Simulation summary

A neutral Nb vacancy (4-fold site) in ZnTiNb2O8 (P2) (24-atom cell) was studied in r2SCAN+rVV10, where its net spin moment of the cell equals 5 μB and its largest spin moment on one atom equals 1.000 μB. Sr2CrO3 (No. 71) was studied in r²SCAN (remark: doubtful), where its largest spin moment on one atom equals 3.500 μB. Within HISS+SOC, a film, in (100) orientation, of NbNiAs (about 9 Å thick, with Sb for the outermost As) is found to have a work function of 4.98 eV. Within GGA-PBEsol, a Fe dopant on an Ag site (Fe_Ag) (site 2 of 2) in Ag3PSe4 (No. 31) (1 in 12) is found to have a net spin moment of the cell of 3.074 μB and a largest spin moment on one atom of 2.660 μB. Within HSE, a neutral In vacancy defect (Vac_In) (site 3 of 8) in ordered InP0.375As0.625 (No. 160) (48-atom cell) (remark: doubtful: the moment doesn't fit the electron count, so bands are partly filled on this k-mesh) is found to have a calculated gap between filled and empty levels of 0.000 eV, a net spin moment of the cell of 2.5 μB and a largest spin moment on one atom of 0.462 μB. Within BEEF-vdW, a neutral S vacancy defect (Vac_S) in tavorite-type LiFeSO4F (32-atom cell) (remark: doubtful: a reported test of magnetic order or of stability may not show what is said of it) is found to have a net spin moment of the cell of 0.001 μB and a largest spin moment on one atom of 3.901 μB. a (110)-oriented YGe3 surface (No. 63) (3.9 Å film) was studied in r²SCAN, where its mean distance to the nearest neighbour equals 2.504 Å, its distance between the film's outermost nuclei equals 2.520 Å and its shortest distance between two atoms equals 2.423 Å. Within rev-vdW-DF2, a 2D slab of AuPS2 (No. 6) (1 layer) (remark: doubtful) is found to have an electron affinity of 4.20 eV. CuAlTeS (No. 81) was studied in GGA-PBEsol, where its formation energy equals -0.51 eV/atom. NaCuP6O16 (No. 12) was studied in r²SCAN, where its formation energy equals -2.09 eV/atom. Within HSE, a (010)-oriented KSnH surface (No. 11) (9.2 Å film) is found to have a calculated smallest direct gap of 0.711 eV. Within r²SCAN, Ca substituting for In in L12 Pt3In (Pm-3m) (1 in 8) is found to have a lattice constant a of 4.026 Å, a mean distance from the doped site to its 12 nearest neighbours of 2.876 Å and a change in volume per atom of 0.466 %. A 2D slab of TeSe2 (No. 5) (2 layers) was studied in SCAN+rVV10, where its electron effective mass equals 0.33 m_e. Within HSE12+SOC, a (110)-oriented TiNi2Ga surface (No. 123) (4.3 Å film) is found to have a density of states within about 0.2 eV of the Fermi level of 0.383 states/eV per atom. Within r²SCAN, the (010) surface of RbK2I3 (Immm) (10.7 Å film) is found to have a calculated smallest direct gap of 4.635 eV. The (100) surface of CaPdGa2Ge (I4mm) (6.2 Å film) was studied in r²SCAN, where its mean distance to the nearest neighbour equals 2.647 Å, its distance between the film's outermost nuclei equals 4.433 Å and its shortest distance between two atoms equals 2.506 Å.